Within optPBE-vdW, Ti₃Cu₂ (I4/mmm) (at 8 GPa) is found to have a V/N of 14.2 Å3/atom.